* ordered Hf$_{0.75}$Zr$_{0.25}$O$_2$ (space group P1), P1-ordered, unlike-pair fraction 41%: MACE-MPA-0 (machine-learned potential) energy relative to the P1 order with 50% unlike pairs 0.222 meV/atom